[r2SCAN+rVV10] Ba3MgTl (Pmc21), (001) surface: surface energy = 0.50 J/m²